Simulation summary

## HfSe2, freestanding sheet
RPBE results
electron affinity: 4.8 eV